tetragonal Al2SbAs (P-4m2) (1:1 superlattice) was studied in mBJ, where its electron effective mass equals 0.22 m_0.